Computed values

crystal & space group & case & method & remark & result \\
\hline
sandwich of non-crystalline Al$_2$O$_3$ between tungsten (110) slabs enriched in oxygen by 6.2 atoms per nm² & - & Al atom (bonded to 3 O at 1.73 to 1.78 Å and 1 N at 1.84 Å; bonded to the added N; 3.0 Å into the amorphous Al2O3 from the electrode's outer plane) at N on O's site (1.2 Å outside the electrode's outer plane) in a stack & PBEsol ΔSCF on r2SCAN geometries & atoms' shifts narrowly missed their lab check; one small model of the interface; the stack has a lower, rebuilt form; the frozen core made Al's shifts 12% off in test molecules & Al 2p binding energy shift with respect to the same atom without the defect -0.64 eV; initial-state term of ΔE$_B$(Al 2p) relative to the same atom in the defect-free model -0.45 eV; ΔE$_B$^final(Al 2p), screening term only, vs. the same atom without the defect -0.19 eV \\
all-amorphous Al$_2$O$_3$-on-InGa$_3$Zn$_2$O$_8$ stack & - & Al atom (bonded to 5 O at 1.79 to 2.12 Å; bonded to the added O; 2.7 Å into the amorphous Al2O3 from the interface) at interstitial O (charge 0; 2.9 Å into the amorphous Al2O3 from the interface) in a stack & HSE06 ΔSCF & atoms' shifts narrowly missed their lab check; one small model of the interface; includes a wider rearrangement of the stack; the frozen core made Al's shifts 12% off in test molecules & Al 2p binding energy shift with respect to the same atom without the defect -0.08 eV \\
4H-carborundum & - & aluminum–phosphorus defect pair (Al$_{Si}$–P$_{Si}$), 4H polytype, charge 0, on the Si site with 4 C at 1.88 to 1.89 Å, atom: Al with 4 C at 1.96 to 2.01 Å, part of the defect & r2SCAN ΔSCF & such values missed their lab check, which had only other elements & ΔE$_B$(Al 2p) relative to Al_Si (q = -1) 0.51 eV; Al 2p initial-state CLS vs. Al_Si (q = -1) 0.52 eV; final-state relaxation contribution to the Al 2p BE shift (reference: Al on the Si sublattice at charge -1) -0.01 eV \\
Al$_{0.25}$Ga$_{0.75}$N capped with SiO$_2$ on its polar surfaces & - & Al atom (bonded to 1 H at 1.73 Å and 4 N at 1.93 to 1.97 Å; bonded to the added H; 4.0 Å into the Al0.25Ga0.75N from the interface at the N face (000-1) of Al0.25Ga0.75N) at interstitial H (charge -1; 4.5 Å into the Al0.25Ga0.75N from the interface at the N face (000-1) of Al0.25Ga0.75N) in a stack & PBEsol ΔSCF on HSE06 geometries & atoms' shifts narrowly missed their lab check; one small model of the interface; the frozen core made Al's shifts 12% off in test molecules & Al 2p XPS peak shift towards higher binding energy from the mean peak position inside defect-free Al$_{0.25}$Ga$_{0.75}$N -0.67 eV; Al 2p initial-state shift with respect to the average binding energy in the interior of the Al$_{0.25}$Ga$_{0.75}$N without the defect -0.63 eV; total Al 2p BE shift minus its initial-state part (ref. mean line inside defect-free Al$_{0.25}$Ga$_{0.75}$N) -0.04 eV \\
alpha-aluminum(III) oxide & - & calcium–vacancy defect pair (Ca$_{Al}$–V$_{O}$), charge -1, atom: Al with 5 O at 1.85 to 2.02 Å, 1.8 Å from the defect & HSE06 ΔSCF on r2SCAN geometries & such values missed their lab check, which had only other elements & Al 2p XPS chemical shift relative to the defect-free host -1.25 eV \\
sandwich of non-crystalline Al$_2$O$_3$ between molybdenum (110) slabs enriched in oxygen by 6.2 atoms per nm² & - & Al atom (bonded to 5 O at 1.81 to 1.94 Å; bonded to the added O; 2.6 Å into the amorphous Al2O3 from the electrode's outer plane) at interstitial O (1.1 Å outside the electrode's outer plane) in a stack & PBEsol ΔSCF on r2SCAN geometries & atoms' shifts narrowly missed their lab check; one small model of the interface; the stack has a lower, rebuilt form; the shift's zero is unsure by a few tenths of an eV; the frozen core made Al's shifts 12% off in test molecules & Al 2p XPS peak shift toward higher binding energy relative to the mean line of defect-free a-Al$_2$O$_3$ at 3–5.5 Å from the metal -0.23 eV; initial-state Al 2p binding-energy shift with respect to the mean peak position 3–5.5 Å from the metal in amorphous Al$_2$O$_3$ without the defect 0.22 eV; final-state component of the Al 2p CLS vs. the mean line in defect-free a-Al$_2$O$_3$ at 3–5.5 Å from the metal -0.45 eV \\
all-amorphous Al$_2$O$_3$-on-InGaZnO$_4$ stack & - & Al atom (bonded to 3 O at 1.75 to 1.77 Å and 1 N at 1.88 Å; bonded to the added N; 1.8 Å into the amorphous Al2O3 from the interface) at an O vacancy with 2 N in place of 2 O beside it (charge +3; spin moment 1 μB; 0.5 Å into the amorphous Al2O3 from the interface) in a stack & r2SCAN ΔSCF on HSE06 geometries & atoms' shifts narrowly missed their lab check; one small model of the interface; the mean of any spin-split line; includes a wider rearrangement of the stack; an unsure alignment; atoms move off their sites; the frozen core made Al's shifts 12% off in test molecules & Al 2p binding energy shift with respect to the same atom without the defect 0.55 eV \\
Al$_2$O$_3$/Al$_{0.25}$Ga$_{0.75}$N(0001) stack & - & Al atom (bonded to 5 O at 1.81 to 1.98 Å and 1 F at 2.10 Å; bonded to the added F; 1.8 Å into the amorphous Al2O3 from the interface at the Ga face (0001) of Al0.25Ga0.75N) at an O vacancy with added F (charge +1; 0.8 Å into the amorphous Al2O3 from the interface at the Ga face (0001) of Al0.25Ga0.75N) in a stack & r2SCAN ΔSCF on HSE06 geometries & atoms' shifts narrowly missed their lab check; one small model of the interface; the glass has partly ordered; the frozen core made Al's shifts 12% off in test molecules & Al 2p binding energy shift with respect to the same atom without the defect 0.89 eV \\
wurtzite gallium mononitride & - & aluminum–indium defect pair (Al$_{Ga}$–In$_{Ga}$), charge 0, atom: Al with 4 N at 1.87 to 1.90 Å, part of the defect & PBEsol ΔSCF on r2SCAN geometries & such values missed their lab check, which had only other elements & ΔE$_B$(Al 2p) relative to Al_Ga (q = 0) -0.06 eV \\
Al$_2$O$_3$/GaN(0001) stack & - & Al atom (bonded to 4 O at 1.76 to 1.84 Å; 3.2 Å from the defect's centre; 4.8 Å into the amorphous Al2O3 from the interface at the Ga face (0001) of GaN) at interstitial H (charge +1; 2.6 Å into the amorphous Al2O3 from the interface at the Ga face (0001) of GaN) in a stack & r2SCAN ΔSCF on HSE06 geometries & atoms' shifts narrowly missed their lab check; one small model of the interface; the glass has partly ordered; the frozen core made Al's shifts 12% off in test molecules & Al 2p binding energy shift with respect to the same atom without the defect 0.31 eV \\
monoclinic hafnium(IV) oxide & P2$_1$/c, #14 & aluminum–titanium defect pair (Al$_{Hf}$–Ti$_{Hf}$), charge -1, atom: Al with 6 O at 1.85 to 2.12 Å, part of the defect & r2SCAN ΔSCF & such values missed their lab check, which had only other elements & ΔE$_B$(Al 2p) relative to Al_Hf (q = -1) 0.01 eV; Al 2p initial-state CLS vs. Al_Hf (q = -1) 0.03 eV; final-state relaxation contribution to the Al 2p BE shift (reference: Al on the Hf sublattice at charge -1) -0.02 eV \\